DFT results

r2SCAN+D3(BJ)-ATM gives Cs₄O₄Ru in I4/m, #87 (remark: not the ground state) a largest spin moment on one atom of 1.154 μB.
LDA gives the (100) surface of AgK₂Se₄V in Fddd, #70 (7.3-Å-thick slab) a largest spin moment on one atom of 2.699 μB.
HSE predicts that AgCuF₆ in R3̄, #148 has a largest spin moment on one atom of 1.237 μB.
r2SCAN+rVV10 gives the (11-20) surface of MgSnCoF6 in P312 (8.0 Å film) a largest spin moment on one atom of 2.682 μB.